Ta (space group Im-3m), (111) surface, 5.7 Å film by DFT (PBE) -> workfunction 3.67 eV [measured: work function 4 eV (single crystal, (111) face, linear temperature fit extrapolated to 0 K, thermionic emission)]
antifluorite dicalcium silicide by MACE-MPA-0+D3(BJ) (machine-learned potential) -> v<sub>L</sub> (polycrystal) 6.594 km s⁻¹, speed of sound (shear waves, polycrystal) 3.883 km s⁻¹, θ<sub>D</sub> from the mean sound velocity 417.8 K